amorphous InGaZnO4, Zn atom (bonded to 4 O; 3.85 Å from the defect) at an O vacancy (charge +2; the missing O was bonded to 1 In, 1 Ga and 1 Zn; nearest metals Ga at 2.1 Å, Zn at 2.1 Å, In at 2.5 Å, Ga at 3.0 Å and Zn at 3.4 Å) by LAK on r2SCAN geometries (remark: such values missed their lab check; a learned potential made the glass) => nuclear quadrupole coupling constant C_Q of ⁶⁷Zn 19.6 MHz